reaction Ru(dmbd)(CO)* → Ru(dmbd)* + CO* on Ru(10-15), dmbd: 2,3-dimethylbutadiene by r²SCAN+rVV10//rev-vdW-DF2 (remark: the same calculation in rev-vdW-DF2 missed its lab check) → barrier height from the adsorbed reactant to the transition state 0.29 eV
dissociation of adsorbed Rh(cyclo[CCHCHCHCH])(CH₂CHCHCH₂) into Rh(CH₂CHCHCH₂)* and cyclo[CCHCHCHCH]* on Rh(111) by RPBE//rev-vdW-DF2 → barrier height from the adsorbed reactant to the transition state 1.01 eV
splitting of surface-bound HCO into surface-bound CO and one hydrogen adatom on the molybdenum/silicon-terminated (110) face of tetragonal MoSi₂ by rev-vdW-DF2 (remark: this method missed its lab check) → barrier height from the adsorbed reactant to the transition state 1.04 eV
the reaction Al(CH3)2Cl* → Al(CH3)Cl* + CH3* on Al-terminated Al3Ta(110) by RPBE//rev-vdW-DF2 (remark: the saddle has no imaginary mode on a rigid slab) → barrier height from the adsorbed reactant to the transition state 0.39 eV, energy of the activated complex relative to the reactant in the gas phase -0.23 eV
reaction Mo(N(CH3)2)4* → Mo(CH3NCH2)(N(CH3)2)3* + H* on Mo(110) precovered with 3.4 N(CH3)2 per nm², cell cross-section 1.75 nm^2 by rev-vdW-DF2 (remark: this method missed its lab check on clean surfaces' barriers; the barrier may be too low, as DFT didn't follow the whole path) → barrier height from the adsorbed reactant to the transition state 0.22 eV, energy of the activated complex relative to the reactant in the gas phase -0.64 eV, ΔΔE_TS (covered − clean, each vs. gas phase) 2.97 eV
CH₂N(ads) → CH₂(ads) + N(ads) on CoSi(100) with mixed Co/Si termination by RPBE//rev-vdW-DF2 → barrier height from the adsorbed reactant to the transition state 1.55 eV
surface step Al(Me-amd)(C₂H₅)* → Al(C₂H₅)* + Me-amd* on the Al/Co-terminated CoAl(110) surface, Me-amd: N,N'-dimethylacetamidinate by rev-vdW-DF2 (remark: this method missed its lab check) → barrier height from the adsorbed reactant to the transition state 0.18 eV
surface reaction Ir(CH₂CHCH₂)₂* → Ir(CH₂CHCH₂)(CH₂CHCH)* + H* on the Si-terminated IrSi(011) surface (axes b < a < c) by optB88-vdW//rev-vdW-DF2 (remark: the same calculation in rev-vdW-DF2 missed its lab check) → barrier height from the adsorbed reactant to the transition state 0.98 eV
reaction Cu(acac)2* → Cu(acac)* + acac* on Al-terminated θ-CuAl2(001) precovered with 3.8 CH3 per nm², 1.83 nm² cell, acac: acetylacetonate by r²SCAN+rVV10//rev-vdW-DF2 (remark: the same calculation in rev-vdW-DF2 missed its lab check on clean surfaces' barriers; the surface itself rearranges; it may split as it lands; the barrier may be far too high, as the path may not begin at the reactant's lowest pose; the layer rearranges into a higher form than its reference, and a lower one may exist; the search may have missed a lower arrangement of the layer; an earlier saddle may be higher) → barrier height from the adsorbed reactant to the transition state 0.70 eV
dissociation of adsorbed SiI into adsorbed I and Si on the Ni/Si-terminated NiSi(111) surface by r²SCAN+rVV10//rev-vdW-DF2 (remark: the same calculation in rev-vdW-DF2 missed its lab check) → barrier height from the adsorbed reactant to the transition state 0.44 eV
bond cleavage in CH₃C(CH₂)₂NH₂* yielding CH₃C(CH)(CH₂)NH₂* and H* on the Mo/N-terminated (001) facet of β-phase Mo₂N by rev-vdW-DF2 (remark: this method missed its lab check) → barrier height from the adsorbed reactant to the transition state 0.65 eV
splitting of chemisorbed W(C₂H₄) into a tungsten adatom and adsorbed C₂H₄ on W(110) by rev-vdW-DF2 (remark: this method missed its lab check) → barrier height from the adsorbed reactant to the transition state 0.40 eV
CH₃C(CH₂)NCHC* → CH₂C(CH₂)NCHC* + H* on the Si-terminated NiSi₂(111) surface by optB88-vdW//rev-vdW-DF2 (remark: the same calculation in rev-vdW-DF2 missed its lab check) → barrier height from the adsorbed reactant to the transition state 0.71 eV
reaction Ti(CH3CH(CH3)O)* → Ti(CH3C(CH3)O)* + H* on Al-terminated γ-TiAl(110) by rev-vdW-DF2 (remark: this method missed its lab check; the barrier may be too low, as DFT didn't follow the whole path) → barrier height from the adsorbed reactant to the transition state 0.77 eV
bond scission of adsorbed Ti(CH₂)Cl₃ that gives TiCl₃* and CH₂* on Si-terminated C54-type TiSi₂(111) by rev-vdW-DF2 (remark: this method missed its lab check) → barrier height from the adsorbed reactant to the transition state 0.26 eV
the reaction IrI* → Ir* + I* on Al/Ir-terminated IrAl(110) by optB88-vdW//rev-vdW-DF2 (remark: the same calculation in rev-vdW-DF2 missed its lab check) → barrier height from the adsorbed reactant to the transition state 0.36 eV